Computed values

| Compound | System | Functional | Remark | Segregation energy at the most favourable site relative to the corresponding bulk Al3Sc site, negative if bound [eV] |
|---|---|---|---|---|
| W substituting for Al at the Σ11 (113)[1-10] symmetric tilt grain boundary in L12 Al3Sc | 0.9 solute atoms per nm² | RPBE | not checked against measurements | -0.05 |